First-principles data

* MoReS2Te2 (space group P3m1, No. 156): rVV10 DOS near EF (about ±0.2 eV) 0.536 states/eV per atom
* Al2PtTi (space group Fm-3m, No. 225), -1% uniaxial strain along [110]: PBE DOS near EF (about ±0.2 eV) 0.672 states/eV per atom, ⟨vF⟩ 2.887 10⁵ m/s, spin polarization near EF 64.60 %, largest atomic spin magnetic moment 1.322 Bohr magnetons, total energy per atom referenced to zero strain 0.674 meV atom⁻¹, uniaxial stress (tension positive) -1.443 GPa
* PbCdPF (space group P-6m2, No. 187): PW91 DOS near EF (about ±0.2 eV) 0.263 states/eV per atom, ⟨vF⟩ 6.566 10⁵ m/s
* TaSiC2 (space group Pmm2, No. 25): LDA DOS near EF (about ±0.2 eV) 0.359 states/eV per atom
* bcc Fe (space group Im-3m): revPBE DOS near EF (about ±0.2 eV) 0.923 states/eV per atom, ⟨vF⟩ 4.213 10⁵ m/s, spin polarization near EF 46.34 %, largest atomic spin magnetic moment 2.139 Bohr magnetons; vs observed: ordered moment = 2.22 μB (bcc, for Fe, polarised neutron diffraction)
* WN (space group P-62m, No. 189): r2SCAN DOS near EF (about ±0.2 eV) 0.793 states/eV per atom
* PtPdGeSi (space group Pmn21), -1% uniaxial strain along [001]: PBE DOS near EF (about ±0.2 eV) 0.242 states/eV per atom, total energy per atom referenced to zero strain 0.685 meV atom⁻¹, uniaxial stress (tension positive) -1.369 GPa
* beta-RuTa: WC DOS near EF (about ±0.2 eV) 1.486 states/eV per atom
* Ti2SiGe (space group Pmmm, No. 47), -1% biaxial strain in the (001) plane: LDA DOS near EF (about ±0.2 eV) 0.590 states/eV per atom, total energy per atom referenced to zero strain 1.929 meV atom⁻¹, mean biaxial stress (tension positive) -2.207 GPa
* Co3Cu (space group Cmmm, No. 65), on the lattice of IrCo3: PBE DOS near EF (about ±0.2 eV) 1.273 states/eV per atom, ⟨vF⟩ 2.443 10⁵ m/s, spin polarization near EF -73.77 %, largest atomic spin magnetic moment 1.738 Bohr magnetons
* PbGeSe3 (space group P3m1, No. 156), +1.5% biaxial strain in the (0001) plane: r2SCAN+rVV10 (remark: doubtful: it relaxed to a cell whose proportions differ from the given one's by over 8%) DOS near EF (about ±0.2 eV) 0.301 states/eV per atom, total energy per atom referenced to zero strain 2.362 meV atom⁻¹, mean biaxial stress (tension positive) 0.979 GPa
* WSiC2 (space group P3m1, No. 156), +1% biaxial strain in the (0001) plane, other dimensions held: LDA (remark: doubtful: the average over energy may be far from the value at the Fermi level itself, and can even change the other way) DOS near EF (about ±0.2 eV) 0.358 states/eV per atom